Computed values

We ran DFT (LDA) on B12GeC2 (Cm, #8) (remark: doubtful) and found that its hole mass (harmonic mean over directions) is 0.729 m_e.
We ran optB88-vdW on dhcp Pd(0001) (P6_3/mmc, #194) (15.8-Å-thick slab) and found that its work function is 5.54 eV. Measurements on Pd (Fm-3m) find a work function of 4.98 eV.
When TiRuGe (P4/nmm, #129) is calculated with DFT (PBEsol), the lattice constant a is 3.944 Å, the lattice constant c is 6.066 Å, the density is 7.800 g/cm³, the mean distance to the nearest neighbour is 2.579 Å and the shortest distance between two atoms is 2.550 Å.
We ran DFT (PBEsol) on substitutional manganese on the molybdenum site (Mn_Mo) (next to 4 Mo and 4 W) in WMo2 (C2/m, #12) (1 in every 24 substituted) and found that its density of states within about 0.4 eV of the Fermi level is 0.622 states/eV per atom, its spin polarisation near the Fermi level is 7.06 %, its net spin moment of the cell is 1.904 μB and its largest spin moment on one atom is 1.936 μB.
When NbMoC2 (P-3m1) is calculated with PET-MAD-S 1.6 (machine-learned potential), the bulk modulus is 277 GPa.
We ran DFT (LDA) on Y2O3(010) (Pbcn, #60) (8.7-Å-thick slab) and found that its ionization energy is 5.45 eV.
When the (11-20) surface of HfZrCN (P3m1) (6.4 Å film) is calculated with PET-MAD-S 1.6 (machine-learned potential), the surface energy is 2.93 J/m².
When a neutral tungsten-site vacancy (V_W) (site 1 of 3) in ordered W0.75Mo0.25O3 (P4mm, #99) (supercell size: 32 atoms) is calculated with DFT (PBE) (remark: doubtful: the moment doesn't fit the electron count, so bands are partly filled on this k-mesh), the theoretical gap between filled and empty levels is 0.000 eV.
We ran DFT (PBEsol) on a neutral molybdenum-site vacancy (V_Mo) (next to 6 Se) in a sheet of ordered MoSe1.75S0.25 (supercell size: 36 atoms) (remark: doubtful) and found that its net spin moment of the cell is 0.500 μB and its largest spin moment on one atom is 0.060 μB.
We ran MS2 on an isolated sheet of 2H-CdI2 (2L) and found that its ionization energy is 6.49 eV.
When the (100) surface of Ti2GeSi3 (C2) (4.2 Å film) is calculated with DFT (PBEsol), the work function is 4.30 eV.
When Y2TiAlN4 (P-42m) is calculated with DFT (PBE) (remark: doubtful: it includes the strain energy of another functional's geometry), the energy of mixing from Y3AlN4 and Ti3AlN4 in the P-43m structure is 40.46 meV/atom.
When the (11-20) surface of SnGe2SeTe2 (P3m1) (4.2 Å film) is calculated with DFT (PBEsol), the ionization energy is 4.57 eV.
We ran DFT (PBE) on Cs2TiBrICl4(100) (I4mm, #107) (11.1-Å-thick slab) and found that its electron affinity is 4.73 eV.
We ran r²SCAN+D3(BJ) on NbW2S6 (Cm, #8) and found that its density of states within about 0.2 eV of the Fermi level is 0.302 states/eV per atom.
When SnGeO4 (P-421m) is calculated with PBE0@PBE, the theoretical smallest direct gap is 3.522 eV.
We ran DFT (LDA) on substitutional germanium on the aluminum site (Ge_Al) (site 1 of 2) in Nb3Mo3Al2 (Pmm2, #25) (Ge doping level: 25%) (remark: doubtful) and found that its density of states within about 0.4 eV of the Fermi level is 0.700 states/eV per atom.
We ran DFT (PBE) on substitutional silicon on the phosphorus site (Si_P) in β-Li3PO4 (1 in every 4 substituted) and found that its lattice constant a is 6.162 Å, its lattice constant b is 5.317 Å, its lattice constant c is 4.911 Å, its mean distance from the doped site to its 4 nearest neighbours is 1.644 Å and its change in volume per atom is 1.293 %.
We ran DFT (PBEsol) on CoNi2Si6 (P-3m1, #164) and found that its lattice constant a is 3.783 Å and its lattice constant c is 9.240 Å.
When a film, in (100) orientation, of ZrO2 (thickness ≈ 10 Å, S substituted for the outermost O) is calculated with DFT (PBEsol), the electron affinity is 5.26 eV.
When a neutral hafnium antisite on the molybdenum site (Hf_Mo) in Ti2HfMoC4 (P2/m, #10) (32-atom supercell, elemental reference states) is calculated with DFT (PBEsol) (remark: doubtful: it includes the strain energy of another functional's geometry), the formation energy is -1.76 eV.
We ran PET-OMat-S (machine-learned potential) on a neutral selenium antisite on the lead site (Se_Pb) in rock salt PbSe (Se-rich limit, 32-atom supercell) (remark: doubtful: it includes the strain energy of another functional's geometry) and found that its formation energy is 1.34 eV.
When AlBN2(11-20) (P3m1, #156) (8.6-Å-thick slab) is calculated with HSE06@PBE, the theoretical band gap is 3.91 eV.
When LiMg7 (P-6m2, #187) is calculated with DFT (PBE), the density of states within about 0.4 eV of the Fermi level is 0.377 states/eV per atom.
When the (001) surface of rutile HfO2 (P42/mnm) (14.6 Å film) is calculated with vdW-DF-C09, the electron affinity is 1.93 eV. Experimentally, HfO2 (phase not stated) has an electron affinity of 2.7 eV.
We ran DFT (LDA) on the (10-10) surface of LiCl (P63mc) (10.2 Å film) (remark: doubtful: it includes the strain energy of another functional's geometry) and found that its surface energy is 0.28 J/m².
We ran MACE-MPA-0+D3(BJ) (machine-learned potential) on ordered In1.5Ga0.5O3 (R3, #146) and found that its energy of mixing from In2O3 and Ga2O3 in the R-3c structure is 19.74 meV/atom.
When a sheet of BAs (P63/mmc) (1 layer) is calculated with DFT (r2SCAN), the electron affinity is 4.14 eV.
We ran DFT (LDA) on a neutral palladium-site vacancy (V_Pd) in CaPd2P2 (I4/mmm, #139) (25-atom supercell, elemental reference states) (remark: doubtful: it includes the strain energy of another functional's geometry) and found that its formation energy is 1.32 eV.
We ran r²SCAN+rVV10 on a neutral Nb-on-V antisite in Nb2VCN2 (I4/mmm) (30-atom cell) and found that its density of states within about 0.4 eV of the Fermi level is 0.478 states/eV per atom.
When the (110) surface of half-Heusler ZrCoSb (F-43m) (4.3 Å film) is calculated with MACE-MPA-0 (machine-learned potential), the surface energy is 1.50 J/m².
When the (100) surface of Mo2CSi (Pmn21) (8.9 Å film) is calculated with DFT (r2SCAN), the mean distance to the nearest neighbour is 2.118 Å, the distance between the film's outermost nuclei is 7.723 Å and the shortest distance between two atoms is 1.910 Å.